Calculated properties

SiTe2 (space group I-42d, #122) by r²SCAN -> density 4.53 g/cm^3, formation energy with respect to competing phases 7 meV atom⁻¹, E_coh per atom 3.17 eV per atom; vs experiment: SiTe2 (CdI2 type, P-3m1): density = 4.39 g/cm³ (pycnometry)
LiY2NCl2 (space group P-3m1, #164) by r²SCAN+D4 -> density 4.27 g/cm^3, formation energy with respect to competing phases 73 meV atom⁻¹, electronic DOS g(E_F) 0.18 per eV per atom
YRh3Bi2 (space group P6/mmm, #191) by rev-vdW-DF2 -> density 10.34 g/cm^3, formation energy with respect to competing phases 201 meV atom⁻¹, electronic DOS g(E_F) 0.72 per eV per atom
B2 W0.5Mo0.5 by r²SCAN -> density 14.74 g/cm^3, formation energy with respect to competing phases -5 meV atom⁻¹, E_coh per atom 6.81 eV per atom, electronic DOS g(E_F) 0.45 per eV per atom
SmBi (space group Fm-3m, #225) by r²SCAN -> density 9.01 g/cm^3, formation energy with respect to competing phases -263 meV atom⁻¹, electronic DOS g(E_F) 0.12 per eV per atom
TmS2 (space group P4/nmm, #129) by r²SCAN+rVV10 -> density 6.91 g/cm^3, formation energy with respect to competing phases 71 meV atom⁻¹, electronic DOS g(E_F) 0.12 per eV per atom
shandite-type Ni3In2S2 by r²SCAN -> density 6.94 g/cm^3, formation energy with respect to competing phases -66 meV atom⁻¹, E_coh per atom 4.01 eV per atom, electronic DOS g(E_F) 0.42 per eV per atom
Li5SiSb4 (space group P4/m, #83) by r²SCAN -> density 4.54 g/cm^3, formation energy with respect to competing phases 136 meV atom⁻¹, E_coh per atom 2.64 eV per atom, electronic DOS g(E_F) 0.24 per eV per atom
Ba2BiZnO6 (space group Fm-3m, #225) by r²SCAN -> density 7.48 g/cm^3, formation energy with respect to competing phases 69 meV atom⁻¹, E_coh per atom 4.38 eV per atom, electronic DOS g(E_F) 0.53 per eV per atom
InAs (space group Pbam) by r²SCAN+rVV10 -> density 5.48 g/cm^3, formation energy with respect to competing phases 45 meV atom⁻¹, E_coh per atom 3.17 eV per atom; vs experiment: InAs (F-43m): density = 5.69 g/cm³; InAs (zincblende, F-43m): cohesive energy = 3.13 eV per atom
B2 FeCo by r²SCAN -> density 8.34 g/cm^3, formation energy with respect to competing phases -21 meV atom⁻¹, E_coh per atom 4.91 eV per atom, electronic DOS g(E_F) 0.32 per eV per atom; vs experiment: density = 8.2 g/cm³ (wairauite)
CuPt3O4 (space group Cmmm, #65) by r²SCAN+U -> density 11.95 g/cm^3, formation energy with respect to competing phases 41 meV atom⁻¹, electronic DOS g(E_F) 0.41 per eV per atom
BaBe3O4 (space group P-62c, #190) by r²SCAN -> density 4.39 g/cm^3, E_coh per atom 6.04 eV per atom
W5ReC6 (space group P-62m, #189) by r²SCAN -> density 15.79 g/cm^3, formation energy with respect to competing phases 6 meV atom⁻¹, E_coh per atom 7.91 eV per atom, electronic DOS g(E_F) 0.12 per eV per atom
Th3RuAsO5 (space group P4/nmm, #129) by r²SCAN -> density 10.14 g/cm^3, formation energy with respect to competing phases 13 meV atom⁻¹, E_coh per atom 7.44 eV per atom, electronic DOS g(E_F) 0.30 per eV per atom
ordered Hg0.75Zn0.25S (space group P-43m, #215) by r²SCAN+rVV10 -> density 6.92 g/cm^3, formation energy with respect to competing phases 42 meV atom⁻¹, E_coh per atom 2.41 eV per atom
FeB2O4 (space group I-4, #82) by r²SCAN+U -> density 3.94 g/cm^3, formation energy with respect to competing phases 53 meV atom⁻¹
rock-salt BaTe by r²SCAN+rVV10 -> density 5.10 g/cm^3, E_coh per atom 4.48 eV per atom; vs experiment: density = 5.13 g/cm³ (298 K), cohesive energy = 707 kJ/mol (heats of formation)
Y3ONS2 (space group C2/m) by r²SCAN -> density 4.41 g/cm^3, formation energy with respect to competing phases 7 meV atom⁻¹, E_coh per atom 6.39 eV per atom
RbNiO2 (space group C2/m, #12) by r²SCAN+U -> density 3.77 g/cm^3, formation energy with respect to competing phases 2 meV atom⁻¹
AlBO3 (space group C2/c, #15) by r²SCAN -> density 3.55 g/cm^3, formation energy with respect to competing phases 54 meV atom⁻¹, E_coh per atom 6.56 eV per atom
Tl2ReTcS4 (space group P1) by r²SCAN+rVV10 -> density 7.27 g/cm^3, formation energy with respect to competing phases 9 meV atom⁻¹, E_coh per atom 4.56 eV per atom
C12H13BNF (space group P1) by r²SCAN+D4 -> density 1.25 g/cm^3
LiLuPt2Be8 (space group R3m) by r²SCAN -> density 8.43 g/cm^3, formation energy with respect to competing phases 12 meV atom⁻¹, E_coh per atom 4.47 eV per atom